First-principles data

## triclinic ordered GeSe0.75S0.25 (P-1), Hf on the Ge site (Hf_Ge), at the 2i position of the ordered alloy, a site surrounded by 1 S and 2 Se atoms at 2.53 Å on average
r2SCAN+rVV10 results
nearest-neighbor Hf-S distance (charge state +2): 2.61 angstrom
Hf displacement from the ideal lattice site, charge state +2: 0.72 angstrom
nearest-neighbor Hf-S distance (charge state +1): 2.49 angstrom
Hf displacement from the ideal lattice site, charge state +1: 0.43 angstrom

## AlMe2(OiPr) adsorbed on bare TiN(100), coverage 0.86 per nm², intact
vdW-DF2 results
remark: the same calculation in r2SCAN+rVV10 missed its lab check; counts from the monomer, though the vapour can be largely dimers
binding energy to the surface (negative if bound): -2.06 eV

## bare, unpassivated NiSi(010) (space group No. 62, Pnma setting, b shortest), Al atom (in C2H6Al; bonded to H and 2 C, and to 2 Ni of the surface) of reacted AlMe3 (split into C2H6Al (on Ni and Si) and CH3 (on Si)), surface concentration Γ = 0.89 nm⁻²
r2SCAN ΔSCF on r2SCAN+rVV10 geometries results
remark: not checked against measurements; the thin slab distorts; the surface is metastable, as it has a lower form; other products may be lower
core-level Al 2p3/2 binding-energy shift (relative to Al bonded to 3 C in gaseous AlMe3, after adding the adsorbate-free surface's work function): -2.28 eV
initial-state part of the Al 2p3/2 shift (relative to Al bonded to 3 C in gaseous AlMe3, after adding the adsorbate-free surface's work function): 0.70 eV
final-state (screening) part of the Al 2p3/2 shift (relative to Al bonded to 3 C in gaseous AlMe3, after adding the adsorbate-free surface's work function): -2.98 eV

## bare anatase TiO2(101) slab, ordered monolayer of the thiol C12H10S (R-SH → RS* + H*, R = biphenyl-4-yl, H* on a surface anion), coverage 3.45 molecules nm⁻², 2 per surface cell
rev-vdW-DF2 results
remark: not checked against measurements; protons moved, so the layer isn't quite the equation's product
per-molecule reaction energy ΔE_r (from the uncoated surface and gaseous reactant, ΔE_r < 0 favorable): -1.27 eV
grafting energy per unit area from the vapour onto the ungrafted surface (negative = favourable): -4.4 eV/nm²

## amorphous Ga-Zn oxide (Ga:Zn = 1:5), O atom (bonded to 1 Ga and 2 Zn; 2.86 Å from the defect) at an O vacancy holding one H (charge +1; as H on metal; the missing O was bonded to 1 Ga and 2 Zn; nearest metals Ga at 1.9 Å, Zn at 2.0 Å, Zn at 2.6 Å, Zn at 2.8 Å and Zn at 2.9 Å)
LAK on r2SCAN geometries results
remark: such values missed their lab check; a learned potential made the glass; includes a lasting rearrangement of the glass
nuclear quadrupole coupling constant C_Q of ¹⁷O: 3.48 MHz

## amorphous SiO2 after drying, with exposed, strained Si and a free OH coverage of 1.4 per nm², tricarbonyl(trimethylenemethane)ruthenium adsorbed on a full inhibitor layer of aniline (bound by aniline → C6H6N* + H*; 1.4 per nm²), less one molecule per cell,, 1.45 nm² periodic slab model
r2SCAN+rVV10 results
remark: one patch of a glass that a learned potential made; the slab has a lower form
nearest-neighbor distance from the molecule's O to surface H: 2.18 angstrom
precursor Ru height above the top non-hydrogen atom of the undisturbed layer: 0.9 angstrom
adsorbate net charge from Bader analysis: 0.01 e

## aniline adsorbed on fluorinated monoclinic HfO2(-111), with 18.3 F per nm², coverage 0.76 per nm², intact
rev-vdW-DF2//r2SCAN+rVV10 results
remark: not checked against measurements; the surface is metastable, as it has a lower form; a bond of the surface opens
binding energy to the surface (negative if bound): -1.51 eV

## free pair of neutral scandium and copper atoms, lowest state found, referenced to the free atoms
scalar-relativistic r2SCAN results
remark: not checked against measurements
interatomic potential at 1.1 Å: 43.96 eV
interatomic potential at 1.2 Å: 26.83 eV
interatomic potential at 1.3 Å: 16.20 eV
interatomic potential at 1.4 Å: 9.665 eV
interatomic potential at 1.5 Å: 5.631 eV
interatomic potential at 1.6 Å: 3.110 eV